Calculated properties

- amorphous InGaZnO4, O atom (bonded to 2 Ga and 1 Zn; 3.86 Å from the defect) at interstitial H (charge +1; as a hydroxyl; nearest metals Zn at 2.4 Å, Zn at 2.5 Å, Zn at 2.5 Å, In at 2.7 Å and Ga at 2.9 Å): r²SCAN (remark: not checked against measurements; a learned potential made the glass; without the cell's charged background, about 0.2 eV higher per unit of positive charge; with the core hole its sign may differ) initial-state O 1s binding-energy shift (relative to its element's mean in the defect-free film) 0.11 eV, initial-state O 1s binding-energy shift (relative to the same atom without the defect) 0.07 eV
- non-crystalline In-Zn oxide of metal composition In:Zn = 1:1, O atom (bonded to 1 In and 3 Zn; 2.77 Å from the defect) at an O vacancy (charge +2; the missing O was bonded to 4 In; nearest metals In at 2.1 Å, In at 2.3 Å, In at 2.6 Å, In at 2.7 Å and Zn at 3.0 Å): r²SCAN (remark: not checked against measurements; a learned potential made the glass; includes a lasting rearrangement of the glass; without the cell's charged background, about 0.2 eV higher per unit of positive charge; with the core hole its sign may differ) initial-state O 1s binding-energy shift (relative to its element's mean in the defect-free film) 0.38 eV, initial-state O 1s binding-energy shift (relative to the same atom without the defect) 0.26 eV
- non-crystalline In-Zn oxide of metal composition In:Zn = 1:3, O atom (bonded to 1 In and 3 Zn; to 1 In and 4 Zn without the defect; 2.94 Å from the defect) at interstitial H (charge +1; as a hydroxyl; nearest metals Zn at 2.5 Å, In at 2.6 Å, Zn at 2.6 Å, Zn at 2.6 Å and Zn at 2.6 Å): r²SCAN (remark: not checked against measurements; a learned potential made the glass; without the cell's charged background, about 0.2 eV higher per unit of positive charge; with the core hole its sign may differ) initial-state O 1s binding-energy shift (relative to its element's mean in the defect-free film) -0.04 eV, initial-state O 1s binding-energy shift (relative to the same atom without the defect) 0.09 eV
- amorphous Ga2O3, O atom (bonded to 3 Ga; 3.08 Å from the defect) at an O vacancy (charge 0; the missing O was bonded to 3 Ga; nearest metals Ga at 1.3 Å, Ga at 1.7 Å, Ga at 2.4 Å, Ga at 3.3 Å and Ga at 3.7 Å): r²SCAN (remark: not checked against measurements; a learned potential made the glass; with the core hole its sign may differ) initial-state O 1s binding-energy shift (relative to its element's mean in the defect-free film) 0.16 eV, initial-state O 1s binding-energy shift (relative to the same atom without the defect) -0.07 eV
- non-crystalline In-Ga oxide of metal composition In:Ga = 1:5, O atom (bonded to 3 Ga; 3.63 Å from the defect) at interstitial H (charge -1; as a hydroxyl; nearest metals Ga at 2.6 Å, Ga at 2.6 Å, Ga at 2.7 Å, Ga at 2.8 Å and Ga at 2.8 Å): r²SCAN (remark: not checked against measurements; a learned potential made the glass; metals trap two of the electrons, and in HSE06 such forms are almost never as stable as charge +1; includes a lasting rearrangement of the glass; without the cell's charged background, about 0.2 eV higher per unit of positive charge; with the core hole its sign may differ) initial-state O 1s binding-energy shift (relative to its element's mean in the defect-free film) 0.58 eV, initial-state O 1s binding-energy shift (relative to the same atom without the defect) -0.16 eV
- amorphous mixed oxide of indium, gallium and zinc in the atomic proportions 2:1:2, O atom (bonded to 1 In, 1 Ga and 2 Zn; 3.51 Å from the defect) at an O vacancy (charge +2; the missing O was bonded to 2 In and 1 Zn; nearest metals In at 2.1 Å, In at 2.4 Å, Zn at 2.7 Å, Ga at 3.1 Å and Zn at 3.4 Å): r²SCAN (remark: not checked against measurements; a learned potential made the glass; without the cell's charged background, about 0.2 eV higher per unit of positive charge; with the core hole its sign may differ) initial-state O 1s binding-energy shift (relative to its element's mean in the defect-free film) 0.50 eV, initial-state O 1s binding-energy shift (relative to the same atom without the defect) 0.26 eV
- amorphous Ga-Zn oxide (Ga:Zn = 1:5), O atom (bonded to 1 Ga and 2 Zn; 3.91 Å from the defect) at interstitial H (charge -1; as a hydroxyl; nearest metals Zn at 2.3 Å, Zn at 2.4 Å, Ga at 2.5 Å, Zn at 2.5 Å and Zn at 2.6 Å): r²SCAN (remark: not checked against measurements; a learned potential made the glass; it may ionize in a larger cell; metals trap two of the electrons, and in HSE06 such forms are almost never as stable as charge +1; includes a lasting rearrangement of the glass; without the cell's charged background, about 0.2 eV higher per unit of positive charge; with the core hole its sign may differ) initial-state O 1s binding-energy shift (relative to its element's mean in the defect-free film) -0.23 eV, initial-state O 1s binding-energy shift (relative to the same atom without the defect) -0.02 eV
- amorphous In-Ga-Zn oxide (In:Ga:Zn = 3:1:2), O atom (bonded to 1 In and 2 Ga; 2.75 Å from the defect) at an O vacancy holding one H (charge +1; as H on metal; the missing O was bonded to 4 In; nearest metals In at 2.1 Å, In at 2.3 Å, In at 2.3 Å, In at 2.5 Å and Ga at 3.5 Å): r²SCAN (remark: not checked against measurements; a learned potential made the glass; without the cell's charged background, about 0.2 eV higher per unit of positive charge; with the core hole its sign may differ) initial-state O 1s binding-energy shift (relative to its element's mean in the defect-free film) 0.26 eV, initial-state O 1s binding-energy shift (relative to the same atom without the defect) 0.14 eV
- amorphous In-Ga-Zn oxide (In:Ga:Zn = 2:2:1), O atom (bonded to 2 In and 1 Ga; 3.88 Å from the defect) at interstitial H (charge -1; as a hydroxyl; nearest metals Zn at 2.4 Å, Ga at 2.5 Å, In at 2.5 Å, In at 3.0 Å and Ga at 3.2 Å): r²SCAN (remark: not checked against measurements; a learned potential made the glass; it may ionize in a larger cell; metals trap two of the electrons, and in HSE06 such forms are almost never as stable as charge +1; without the cell's charged background, about 0.2 eV higher per unit of positive charge; with the core hole its sign may differ) initial-state O 1s binding-energy shift (relative to its element's mean in the defect-free film) -0.28 eV, initial-state O 1s binding-energy shift (relative to the same atom without the defect) 0.05 eV
- amorphous mixed oxide of indium, gallium and zinc in the atomic proportions 1:1:2, O atom (bonded to 2 In and 2 Zn; 2.59 Å from the defect) at an O vacancy holding one H (charge +1; as H on metal; the missing O was bonded to 2 In and 2 Zn; nearest metals Zn at 1.8 Å, In at 2.1 Å, In at 2.3 Å, Zn at 2.5 Å and In at 3.1 Å): r²SCAN (remark: not checked against measurements; a learned potential made the glass; without the cell's charged background, about 0.2 eV higher per unit of positive charge; with the core hole its sign may differ) initial-state O 1s binding-energy shift (relative to its element's mean in the defect-free film) 0.58 eV, initial-state O 1s binding-energy shift (relative to the same atom without the defect) 0.09 eV
- amorphous Ta2O5 film with TiN(001) top and bottom electrodes, model's only O atom bonded to four Ta in the amorphous Ta2O5 in a stack: PBEsol on r²SCAN geometries (remark: atoms' shifts narrowly missed their lab check; one small model of the interface; the shift's zero is unsure by a few tenths of an eV) initial-state O 1s binding-energy shift (relative to the mean line 3 to 5.5 Å from the metal in the amorphous Ta2O5) 0.31 eV
- amorphous mixed oxide of indium, gallium and zinc in the atomic proportions 5:1:3, O atom (bonded to 2 In and 2 Zn; 3.19 Å from the defect) at an O vacancy holding two H (charge 0; as two H on metals; the missing O was bonded to 3 In and 1 Ga; nearest metals Ga at 1.9 Å, In at 2.3 Å, In at 2.3 Å, In at 2.4 Å and In at 3.5 Å): r²SCAN (remark: not checked against measurements; a learned potential made the glass; with the core hole its sign may differ) initial-state O 1s binding-energy shift (relative to its element's mean in the defect-free film) 0.21 eV, initial-state O 1s binding-energy shift (relative to the same atom without the defect) 0.40 eV
- non-crystalline In-Zn oxide of metal composition In:Zn = 1:2, O atom (bonded to 3 Zn; to 1 In and 3 Zn without the defect; 3.00 Å from the defect) at an O vacancy holding one H (charge -1; as H on metal; the missing O was bonded to 1 In and 2 Zn; nearest metals Zn at 1.8 Å, Zn at 2.0 Å, In at 2.2 Å, In at 3.2 Å and Zn at 3.3 Å): r²SCAN (remark: not checked against measurements; a learned potential made the glass; it may ionize in a larger cell; metals trap two of the electrons, and in HSE06 such forms are almost never as stable as charge +1; without the cell's charged background, about 0.2 eV higher per unit of positive charge; with the core hole its sign may differ) initial-state O 1s binding-energy shift (relative to its element's mean in the defect-free film) -0.48 eV, initial-state O 1s binding-energy shift (relative to the same atom without the defect) 0.07 eV
- amorphous In-Ga oxide (In:Ga = 1:2), O atom (bonded to 1 In and 3 Ga; 3.77 Å from the defect) at interstitial H (charge +1; as a hydroxyl; nearest metals Ga at 2.4 Å, Ga at 2.5 Å, In at 2.6 Å, In at 2.9 Å and In at 3.1 Å): r²SCAN (remark: not checked against measurements; a learned potential made the glass; without the cell's charged background, about 0.2 eV higher per unit of positive charge; with the core hole its sign may differ) initial-state O 1s binding-energy shift (relative to its element's mean in the defect-free film) 0.07 eV, initial-state O 1s binding-energy shift (relative to the same atom without the defect) 0.04 eV
- amorphous In-Zn oxide (In:Zn = 5:1), O atom (of a hydroxyl; neighbours In at 2.19 Å (which has 5 O), In at 2.24 Å (6 O), In at 2.32 Å (3 O); H at 1.008 Å; 1.01 Å from the defect) at interstitial H (charge -1; as a hydroxyl; nearest metals In at 2.4 Å, In at 2.6 Å, In at 2.6 Å, In at 2.9 Å and In at 3.0 Å): r²SCAN (remark: not checked against measurements; a learned potential made the glass; it may ionize in a larger cell; metals trap two of the electrons, and in HSE06 such forms are almost never as stable as charge +1; includes a lasting rearrangement of the glass; without the cell's charged background, about 0.2 eV higher per unit of positive charge; with the core hole its sign may differ) initial-state O 1s binding-energy shift (relative to its element's mean in the defect-free film) 0.86 eV, initial-state O 1s binding-energy shift (relative to the same atom without the defect) 1.21 eV
- amorphous mixed oxide of indium, gallium and zinc in the atomic proportions 4:2:3, O atom (bonded to 1 In, 1 Ga and 1 Zn; 3.06 Å from the defect) at interstitial H (charge -1; as H on metal; nearest metals In at 1.9 Å, Ga at 2.0 Å, Ga at 2.1 Å, Ga at 2.8 Å and Zn at 3.4 Å): r²SCAN (remark: not checked against measurements; a learned potential made the glass; usually not the lowest form at this charge; without the cell's charged background, about 0.2 eV higher per unit of positive charge; with the core hole its sign may differ) initial-state O 1s binding-energy shift (relative to its element's mean in the defect-free film) -0.17 eV, initial-state O 1s binding-energy shift (relative to the same atom without the defect) -0.05 eV